Calculated properties

S5Se3Sn4 (No. 8), neutral sulfur vacancy (VS) (site 1 of 4), vs. pure elements, 24 atoms/cell | MACE-MPA-0+D3(BJ) (machine-learned potential) | formation energy 1.8 eV
In2AlAs2Sb (P3m1), neutral As-on-Sb antisite, 24-atom cell, from the pure elements | r2SCAN (remark: doubtful: it includes the strain energy of another functional's geometry) | formation energy -0.6 eV
AlGaO3 (No. 155), neutral gallium vacancy (VGa), vs. pure elements, 40 atoms/cell | PET-OMat-S+D3(BJ) (machine-learned potential) | formation energy 8.8 eV
Hf3SSe5 (No. 8), neutral hafnium vacancy (VHf) (next to 1 S and 5 Se), vs. pure elements, 27 atoms/cell | r2SCAN+D3(BJ) | formation energy 8.2 eV